crystal; symmetry; case; method; remark; result
Zr-Ti-Au compound Zr2TiAu; P4/mmm, No. 123; -; GGA-PBEsol; without LO-TO splitting; maximum zone-center phonon frequency (no LO-TO splitting) 246 cm^-1
Mg-Au-Ga compound MgAu8Ga2; P-1, No. 2; neutral antisite Mg on the Ga sublattice (Mg(Ga)), 33-atom simulation cell; LDA; -; N(E) within ~0.4 eV of EF 0.259 states/eV per atom
ordered CdS0.6Se0.2Te0.2(010) surface; Imm2, No. 44; d_slab = 6.4 Å; HSE06; -; electron affinity χ 3.80 eV
Sc4AsTe3; I4/mmm, No. 139; P on the Te site (P(Te)) (site 1 of 2), 1 out of 12; HSE06; -; N(E) within ~0.4 eV of EF 0.421 states/eV per atom